With r²SCAN+rVV10, we obtain for the reaction O-[C3H9Si]* + TiBr4 → O-TiBr3* + [C3H9Si]Br at a full inhibitor layer of (dimethylamino)trimethylsilane (bound by SiMe3(NMe2) + H* → SiC3H9* + C2H7N; 0.7 per nm²) on methyl-terminated amorphous SiO2 with residual OH (2.8 Si-CH3 and 1.4 OH per nm²), a model of SiOCH (surface cell area 1.45 nm²) (remark: one patch of a glass that a learned potential made; the slab may have a lower form) a Si–Br distance of the forming or breaking bond in the activated complex of 2.75 Å, a Ti–O distance of the forming or breaking bond in the activated complex of 2.01 Å, a Si–O distance of the forming or breaking bond in the activated complex of 2.14 Å and a Ti–Br distance of the forming or breaking bond in the activated complex of 2.56 Å.